Q: What does HISS give for a (110) slab of LaZnSi in I41md (6.0 Å film) (remark: doubtful: it includes the strain energy of another functional's geometry)?
A: The surface energy is 1.2 J/m².

Q: What does DFT-HSE06 give for Cs3RbAg2Bi2 in Pm?
A: The calculated widest gap near the Fermi level is 1.229 eV and the calculated gap between filled and empty levels is 1.229 eV.

Q: What does TASK give for a (110) slab of rock-salt SrS (6.3 Å film)?
A: The ionization potential is 3.7 eV.

Q: What does DFT-r2SCAN give for the Sn(In) defect (site 1 of 7) in In7As2Sb5 in P1 (1 in 14) (remark: doubtful)?
A: The substitution energy is 0.8 eV.

Q: What does DFT-HSE06 give for a (101) slab of La4PdNi in P4/mcc (4.7 Å film)?
A: The calculated band gap is 0.0 eV.

Q: What does M06-SX give for the P(Sb) defect (next to 3 Cd and 1 Sb) in Cd3Tl2Sb3 in P-1 (1 in 12)?
A: The calculated widest gap near the Fermi level is 0.447 eV and the calculated gap between filled and empty levels is 0.447 eV.

Task: estimate the DFT-HSE06 result for a (10-10) slab of Ta3V3Rh2 in R32 (6.0 Å film).
Answer: density of states within about 0.2 eV of the Fermi level 0.661 states/eV per atom

Q: What does DFT-HSE06 give for a (100) thin film of InP (about 14 Å thick, with N for the outermost P)?
A: The calculated band gap is 0.8 eV.